r²SCAN gives SrCaIrPtSn4 (Amm2, No. 38) an average distance d_avg from Ca to the 13 nearest atoms of 3.413 Å.